Relaxed structures from a DFT study of N on Si's site at the 90° Shockley partial in Si (Fd-3m)

They can include metastable forms and reference structures, such as a clean host or a free molecule. Learned potentials proposed many of the starting structures, and made any amorphous part.

The defect in the dipole's cell (NSi575), relaxed in r2SCAN:
576
Lattice="18.8433 -18.9121 -0.0004 21.0148 18.9121 -0.0003 0 0 15.3992" pbc="T T T"
Si 16.433 -13.012 0.036
Si 23.079 -12.99 0.043
Si 18.652 -12.216 0.033
Si 25.253 -12.153 0.036
Si 11.924 -9.875 0.024
Si 7.479 -6.663 0.049
Si 9.709 -5.794 0.044
Si 30.71 3.294 0.027
Si 30.714 5.736 0.025
Si 32.934 6.63 0.036
Si 26.257 9.055 0.001
Si 28.498 9.848 0.03
Si 15.145 12.226 -0.001
Si 21.756 12.211 0.035
Si 17.336 13.013 0.03
Si 23.973 12.996 0.045
Si 21.002 -16.154 0.096
Si 16.513 -15.375 0.071
Si 9.7 -3.376 0.066
Si 5.071 -2.751 0.105
Si 31.786 -2.84 0.123
Si 37.851 -0.401 0.136
Si 35.536 0.354 0.146
Si 35.307 2.72 0.07
Si 8.647 2.902 0.127
Si 4.337 3.568 0.099
Si 17.233 15.362 0.077
Si 23.873 15.357 0.087
Si 19.411 16.165 0.083
Si 2.476 0.4 0.185
Si 4.736 -0.395 0.256
Si 31.298 -0.562 0.423
Si 9.092 0.623 0.53
Si 11.363 0.632 1.422
Si 29.078 -0.616 1.481
Si 15.748 -0.395 1.692
Si 24.654 0.411 1.738
Si 26.436 -3.588 1.82
Si 13.152 -3.478 1.822
Si 19.904 -3.541 1.832
Si 28.645 -2.893 1.802
Si 15.452 -2.743 1.819
Si 22.14 -2.735 1.827
Si 22.403 -0.383 1.778
Si 18.011 0.396 1.758
Si 18.284 2.749 1.817
Si 24.964 2.756 1.838
Si 11.775 2.916 1.781
Si 20.522 3.549 1.832
Si 13.989 3.605 1.8
Si 14.049 5.946 1.839
Si 15.29 -9.85 1.924
Si 21.941 -9.848 1.917
Si 28.52 -9.789 1.866
Si 17.521 -9.062 1.914
Si 24.138 -9.038 1.908
Si 30.739 -6.775 1.864
Si 17.56 -6.696 1.875
Si 24.164 -6.694 1.871
Si 13.086 -5.862 1.876
Si 19.793 -5.902 1.868
Si 26.368 -5.923 1.851
Si 27.259 3.497 1.853
Si 20.631 5.909 1.868
Si 27.332 5.868 1.893
Si 29.601 6.598 1.945
Si 16.253 6.722 1.857
Si 22.865 6.698 1.879
Si 9.684 6.807 1.86
Si 16.271 9.072 1.889
Si 22.9 9.062 1.917
Si 11.904 9.821 1.866
Si 25.133 9.845 1.93
Si 18.475 9.858 1.911
Si 18.436 12.213 1.949
Si 17.667 -16.152 2.003
Si 19.872 -15.359 2.007
Si 13.08 -13.035 1.969
Si 19.773 -13.001 1.964
Si 15.306 -12.222 1.958
Si 21.973 -12.204 1.96
Si 10.815 -9.041 1.951
Si 10.83 -6.633 1.956
Si 32.916 -5.959 1.956
Si 6.325 -5.894 1.98
Si 32.857 -3.63 2.024
Si 6.251 -3.519 2.016
Si 34.991 -2.754 2.021
Si 8.471 -2.651 2.026
Si 31.943 2.638 2.012
Si 5.437 2.769 2.033
Si 34.162 3.505 1.997
Si 7.566 3.664 2.039
Si 7.506 5.997 1.967
Si 29.614 9.01 1.95
Si 25.111 12.216 1.964
Si 20.636 13.006 1.96
Si 20.529 15.363 2.002
Si 22.729 16.152 2.014
Si 1.374 -0.403 2.084
Si 38.959 0.396 2.059
Si 34.587 -0.414 2.169
Si 5.808 0.422 2.202
Si 32.304 0.304 2.334
Si 8.089 -0.312 2.388
Si 12.377 -0.303 3.419
Si 28.056 0.308 3.461
Si 25.76 -0.392 3.622
Si 14.673 0.409 3.594
Si 29.651 -3.738 3.748
Si 25.43 -2.736 3.735
Si 12.029 -2.649 3.739
Si 19.082 -0.397 3.696
Si 21.335 0.41 3.707
Si 14.995 2.757 3.72
Si 17.216 3.549 3.744
Si 10.772 3.763 3.733
Si 18.635 -9.845 3.845
Si 25.224 -9.821 3.839
Si 14.167 -9.057 3.846
Si 20.85 -9.05 3.837
Si 27.421 -9.043 3.794
Si 14.2 -6.674 3.807
Si 20.886 -6.689 3.799
Si 27.427 -6.723 3.779
Si 29.646 -6.041 3.779
Si 16.454 -5.906 3.795
Si 23.101 -5.885 3.792
Si 16.555 -3.541 3.752
Si 23.209 -3.527 3.756
Si 18.816 -2.751 3.754
Si 28.395 2.653 3.757
Si 21.606 2.762 3.758
Si 23.867 3.551 3.767
Si 17.317 5.91 3.782
Si 23.97 5.913 3.804
Si 10.777 6.069 3.774
Si 12.996 6.749 3.772
Si 19.537 6.699 3.795
Si 26.225 6.681 3.819
Si 13 9.069 3.794
Si 19.57 9.058 3.831
Si 15.198 9.845 3.83
Si 21.786 9.85 3.844
Si 20.995 -16.154 3.94
Si 16.544 -15.356 3.928
Si 16.447 -12.996 3.889
Si 23.076 -12.992 3.891
Si 18.663 -12.207 3.885
Si 25.251 -12.156 3.886
Si 11.929 -9.861 3.878
Si 7.481 -6.669 3.898
Si 9.71 -5.796 3.894
Si 9.7 -3.377 3.915
Si 5.071 -2.749 3.95
Si 35.345 2.753 3.937
Si 30.727 3.368 3.913
Si 4.332 3.565 3.945
Si 30.716 5.781 3.893
Si 32.946 6.652 3.892
Si 26.256 9.058 3.854
Si 28.502 9.839 3.88
Si 15.168 12.177 3.873
Si 21.755 12.212 3.879
Si 17.345 13.003 3.883
Si 23.971 12.997 3.891
Si 17.246 15.355 3.933
Si 23.874 15.358 3.93
Si 19.424 16.161 3.939
Si 31.778 -2.871 3.963
Si 37.934 -0.395 4.017
Si 2.467 0.399 4.014
Si 8.646 2.9 3.977
Si 4.729 -0.394 4.094
Si 35.674 0.398 4.065
Si 31.334 -0.597 4.379
Si 9.09 0.621 4.38
Si 29.079 -0.607 5.319
Si 11.36 0.631 5.273
Si 15.748 -0.394 5.547
Si 22.428 -0.383 5.622
Si 18.012 0.398 5.615
Si 24.694 0.405 5.574
Si 11.774 2.915 5.633
Si 28.519 -9.79 5.718
Si 30.739 -6.775 5.716
Si 17.562 -6.693 5.726
Si 24.169 -6.688 5.722
Si 13.087 -5.86 5.728
Si 19.795 -5.9 5.721
Si 26.375 -5.916 5.701
Si 26.443 -3.578 5.668
Si 13.153 -3.477 5.674
Si 19.907 -3.539 5.683
Si 28.659 -2.89 5.654
Si 15.454 -2.742 5.671
Si 22.144 -2.733 5.677
Si 18.282 2.751 5.668
Si 24.978 2.751 5.683
Si 20.519 3.55 5.684
Si 27.279 3.482 5.689
Si 13.988 3.605 5.654
Si 14.049 5.946 5.696
Si 20.629 5.91 5.719
Si 27.339 5.86 5.737
Si 16.255 6.716 5.716
Si 22.862 6.701 5.731
Si 9.683 6.806 5.711
Si 11.903 9.821 5.718
Si 13.087 -13.025 5.824
Si 19.781 -12.995 5.817
Si 15.314 -12.216 5.812
Si 21.98 -12.198 5.811
Si 15.293 -9.845 5.776
Si 21.946 -9.842 5.768
Si 17.525 -9.058 5.766
Si 10.816 -9.038 5.807
Si 24.143 -9.033 5.759
Si 10.83 -6.63 5.808
Si 32.922 -5.973 5.805
Si 6.322 -5.89 5.825
Si 7.504 5.996 5.818
Si 29.604 6.603 5.817
Si 29.614 9.015 5.812
Si 16.277 9.063 5.756
Si 22.898 9.065 5.767
Si 25.13 9.849 5.78
Si 18.48 9.852 5.761
Si 18.447 12.204 5.799
Si 25.108 12.22 5.813
Si 20.646 13.001 5.811
Si 17.689 -16.144 5.861
Si 19.888 -15.352 5.861
Si 32.863 -3.645 5.865
Si 6.248 -3.516 5.864
Si 34.998 -2.763 5.868
Si 8.469 -2.65 5.876
Si 1.418 -0.401 5.941
Si 39.031 0.411 5.924
Si 31.96 2.646 5.88
Si 5.432 2.769 5.882
Si 34.178 3.516 5.857
Si 7.563 3.663 5.888
Si 20.546 15.357 5.851
Si 22.743 16.151 5.863
Si 34.635 -0.416 6.024
Si 5.796 0.42 6.048
Si 8.081 -0.311 6.236
Si 32.363 0.318 6.246
Si 12.374 -0.304 7.269
Si 28.083 0.32 7.328
Si 14.668 0.408 7.444
Si 19.101 -0.397 7.547
Si 25.785 -0.39 7.475
Si 27.424 -9.036 7.646
Si 27.431 -6.716 7.631
Si 29.65 -6.032 7.632
Si 16.454 -5.905 7.647
Si 23.107 -5.88 7.643
Si 29.66 -3.729 7.607
Si 16.559 -3.54 7.603
Si 23.216 -3.522 7.606
Si 18.822 -2.749 7.606
Si 25.439 -2.73 7.587
Si 12.027 -2.648 7.589
Si 21.366 0.406 7.56
Si 28.405 2.659 7.608
Si 14.995 2.753 7.57
Si 21.612 2.76 7.605
Si 17.217 3.545 7.596
Si 23.873 3.544 7.612
Si 10.77 3.767 7.584
Si 17.32 5.904 7.636
Si 10.777 6.074 7.626
Si 19.538 6.7 7.647
Si 12.995 6.76 7.627
Si 16.453 -12.994 7.743
Si 23.08 -12.989 7.744
Si 18.668 -12.204 7.737
Si 25.254 -12.152 7.737
Si 11.929 -9.865 7.731
Si 18.639 -9.843 7.697
Si 25.227 -9.817 7.69
Si 14.167 -9.059 7.698
Si 20.854 -9.047 7.689
Si 7.477 -6.657 7.746
Si 14.2 -6.675 7.658
Si 20.891 -6.686 7.651
Si 9.708 -5.792 7.744
Si 23.971 5.909 7.651
Si 32.946 6.644 7.749
Si 26.225 6.675 7.663
Si 12.998 9.085 7.652
Si 19.572 9.058 7.684
Si 26.255 9.056 7.7
Si 15.196 9.86 7.688
Si 21.788 9.85 7.696
Si 28.495 9.857 7.726
Si 15.167 12.2 7.738
Si 21.758 12.211 7.734
Si 17.356 12.995 7.729
Si 23.973 12.998 7.745
Si 21.002 -16.152 7.796
Si 16.553 -15.354 7.783
Si 9.698 -3.374 7.765
Si 31.798 -2.886 7.803
Si 5.073 -2.75 7.804
Si 35.357 2.752 7.792
Si 8.644 2.902 7.827
Si 30.749 3.318 7.805
Si 4.338 3.568 7.799
Si 30.725 5.755 7.759
Si 17.27 15.342 7.768
Si 23.875 15.359 7.786
Si 19.442 16.16 7.781
Si 37.98 -0.394 7.855
Si 2.478 0.401 7.882
Si 35.739 0.407 7.895
Si 4.737 -0.393 7.954
Si 9.085 0.622 8.229
Si 31.384 -0.618 8.257
Si 11.357 0.63 9.122
Si 29.123 -0.582 9.192
Si 15.748 -0.395 9.392
Si 24.747 0.397 9.449
Si 26.453 -3.564 9.521
Si 13.152 -3.477 9.523
Si 19.914 -3.539 9.535
Si 28.665 -2.855 9.503
Si 15.452 -2.743 9.52
Si 22.155 -2.732 9.532
Si 22.462 -0.384 9.482
Si 18.011 0.396 9.458
Si 18.285 2.748 9.517
Si 24.98 2.75 9.531
Si 11.773 2.914 9.482
Si 20.523 3.549 9.532
Si 27.273 3.481 9.537
Si 13.987 3.603 9.502
Si 14.05 5.943 9.543
Si 15.287 -9.858 9.627
Si 21.95 -9.839 9.62
Si 28.526 -9.774 9.571
Si 17.52 -9.065 9.617
Si 24.148 -9.026 9.611
Si 17.561 -6.698 9.577
Si 24.178 -6.68 9.574
Si 30.743 -6.735 9.58
Si 13.086 -5.86 9.577
Si 19.796 -5.901 9.571
Si 26.384 -5.901 9.552
Si 20.631 5.91 9.568
Si 27.336 5.862 9.584
Si 29.591 6.633 9.646
Si 16.255 6.715 9.565
Si 22.864 6.699 9.579
Si 9.687 6.818 9.563
Si 29.608 9.034 9.649
Si 16.277 9.062 9.606
Si 22.9 9.063 9.617
Si 25.132 9.846 9.629
Si 11.905 9.852 9.576
Si 18.48 9.854 9.613
Si 17.688 -16.149 9.718
Si 19.887 -15.353 9.714
Si 13.075 -13.064 9.676
Si 19.782 -12.996 9.669
Si 15.302 -12.236 9.663
Si 21.981 -12.196 9.663
Si 10.814 -9.034 9.654
Si 10.829 -6.627 9.657
Si 6.322 -5.89 9.679
Si 32.922 -5.926 9.673
Si 32.882 -3.582 9.738
Si 6.248 -3.516 9.717
Si 35.045 -2.772 9.701
Si 8.469 -2.649 9.727
Si 5.438 2.772 9.735
Si 34.162 3.46 9.72
Si 7.567 3.669 9.741
Si 7.509 6.004 9.669
Si 18.446 12.207 9.655
Si 25.11 12.218 9.665
Si 20.645 13.001 9.664
Si 20.54 15.358 9.708
Si 22.738 16.152 9.719
Si 1.408 -0.4 9.804
Si 34.739 -0.427 9.838
Si 39.012 0.403 9.799
Si 31.962 2.509 9.794
Si 5.803 0.423 9.905
Si 8.085 -0.311 10.089
Si 32.462 0.111 10.176
Si 12.375 -0.304 11.117
Si 28.217 0.304 11.263
Si 14.67 0.408 11.291
Si 12.028 -2.648 11.439
Si 19.091 -0.399 11.388
Si 25.869 -0.393 11.354
Si 21.35 0.407 11.394
Si 14.996 2.754 11.418
Si 17.218 3.545 11.444
Si 10.772 3.765 11.433
Si 18.635 -9.848 11.547
Si 25.248 -9.79 11.54
Si 14.165 -9.06 11.546
Si 20.851 -9.047 11.539
Si 27.448 -8.988 11.495
Si 14.199 -6.676 11.506
Si 20.893 -6.686 11.5
Si 27.476 -6.652 11.482
Si 16.452 -5.907 11.495
Si 23.11 -5.876 11.494
Si 29.694 -5.899 11.485
Si 16.556 -3.542 11.451
Si 23.23 -3.518 11.461
Si 29.74 -3.55 11.465
Si 18.818 -2.751 11.452
Si 25.461 -2.726 11.45
Si 28.396 2.667 11.454
Si 21.612 2.76 11.453
Si 23.874 3.545 11.46
Si 17.321 5.904 11.485
Si 23.971 5.909 11.5
Si 10.778 6.071 11.474
Si 19.538 6.7 11.497
Si 26.225 6.674 11.514
Si 12.996 6.753 11.471
Si 13 9.075 11.493
Si 19.572 9.059 11.535
Si 21.788 9.85 11.546
Si 15.194 9.858 11.534
Si 21.006 -16.149 11.648
Si 16.541 -15.369 11.636
Si 16.443 -13.009 11.593
Si 23.089 -12.979 11.594
Si 18.659 -12.211 11.587
Si 25.264 -12.133 11.587
Si 11.929 -9.864 11.577
Si 7.478 -6.661 11.599
Si 9.708 -5.793 11.594
Si 9.698 -3.375 11.616
Si 31.86 -2.536 11.604
Si 35.352 2.709 11.649
Si 30.698 3.405 11.591
Si 4.342 3.576 11.649
Si 30.709 5.806 11.572
Si 32.941 6.647 11.589
Si 26.256 9.055 11.55
Si 28.497 9.85 11.58
Si 15.162 12.196 11.583
Si 21.757 12.211 11.585
Si 17.349 12.999 11.586
Si 23.973 12.997 11.595
Si 17.251 15.345 11.639
Si 23.873 15.358 11.638
Si 19.429 16.156 11.641
Si 5.071 -2.749 11.655
N 31.939 -0.744 11.654
Si 37.938 -0.403 11.731
Si 2.477 0.403 11.738
Si 8.646 2.901 11.678
Si 4.736 -0.393 11.806
Si 35.669 0.354 11.816
Si 9.089 0.622 12.08
Si 11.36 0.631 12.972
Si 29.234 -0.465 13.244
Si 15.748 -0.396 13.241
Si 22.432 -0.385 13.311
Si 18.011 0.396 13.305
Si 24.701 0.399 13.263
Si 11.775 2.915 13.332
Si 28.523 -9.778 13.414
Si 17.554 -6.706 13.425
Si 24.188 -6.67 13.422
Si 30.734 -6.749 13.403
Si 13.086 -5.861 13.426
Si 19.789 -5.907 13.418
Si 26.397 -5.88 13.405
Si 13.152 -3.478 13.372
Si 19.905 -3.544 13.38
Si 26.498 -3.537 13.383
Si 28.712 -2.774 13.391
Si 15.452 -2.743 13.368
Si 22.143 -2.735 13.374
Si 31.737 0.044 13.364
Si 18.285 2.747 13.366
Si 24.976 2.748 13.381
Si 20.522 3.549 13.38
Si 27.273 3.48 13.392
Si 13.989 3.603 13.351
Si 14.051 5.944 13.391
Si 20.631 5.91 13.418
Si 27.336 5.858 13.435
Si 16.255 6.716 13.413
Si 22.864 6.699 13.428
Si 9.686 6.815 13.408
Si 11.903 9.842 13.408
Si 19.781 -12.996 13.517
Si 15.277 -12.258 13.507
Si 21.981 -12.194 13.511
Si 15.275 -9.874 13.474
Si 21.953 -9.836 13.467
Si 17.51 -9.075 13.465
Si 10.814 -9.038 13.503
Si 24.152 -9.019 13.459
Si 10.829 -6.63 13.506
Si 6.323 -5.89 13.529
Si 32.888 -5.886 13.474
Si 32.83 -3.527 13.527
Si 31.829 2.485 13.472
Si 34.086 3.41 13.531
Si 34.058 5.813 13.515
Si 7.508 6.002 13.517
Si 29.596 6.613 13.503
Si 29.61 9.02 13.505
Si 16.276 9.063 13.452
Si 22.9 9.063 13.467
Si 25.132 9.846 13.479
Si 18.478 9.856 13.464
Si 18.442 12.21 13.507
Si 25.11 12.217 13.515
Si 20.642 13.001 13.516
Si 17.685 -16.152 13.565
Si 19.885 -15.354 13.564
Si 6.249 -3.517 13.567
Si 34.997 -2.736 13.557
Si 8.47 -2.65 13.577
Si 34.361 -0.447 13.643
Si 39.002 0.399 13.649
Si 5.438 2.771 13.585
Si 7.567 3.668 13.589
Si 20.535 15.357 13.56
Si 22.735 16.15 13.569
Si 1.402 -0.403 13.656
Si 5.804 0.422 13.755
Si 8.086 -0.311 13.939
Si 12.377 -0.304 14.967
Si 27.97 0.329 15.083
Si 14.671 0.407 15.141
Si 19.089 -0.398 15.237
Si 25.712 -0.393 15.201
Si 21.348 0.407 15.242
Si 27.424 -9.037 15.343
Si 20.885 -6.693 15.347
Si 27.432 -6.717 15.33
Si 29.649 -6.035 15.329
Si 16.451 -5.909 15.344
Si 23.101 -5.886 15.34
Si 29.67 -3.732 15.306
Si 16.555 -3.543 15.3
Si 23.208 -3.53 15.304
Si 18.817 -2.752 15.301
Si 25.428 -2.739 15.289
Si 12.029 -2.648 15.288
Si 28.36 2.655 15.331
Si 14.997 2.753 15.268
Si 21.61 2.76 15.303
Si 17.219 3.544 15.293
Si 23.87 3.546 15.309
Si 10.773 3.767 15.281
Si 17.321 5.903 15.333
Si 23.971 5.91 15.35
Si 10.778 6.074 15.321
Si 19.538 6.699 15.346
Si 12.996 6.758 15.318
Si 12.997 9.082 15.336
Si 18.63 -9.853 15.393
Si 25.227 -9.818 15.388
Si 14.161 -9.065 15.393
Si 20.847 -9.054 15.385
Si 14.197 -6.68 15.355
Si 26.226 6.675 15.364
Si 19.571 9.059 15.384
Si 21.788 9.849 15.396
Si 15.187 9.88 15.367
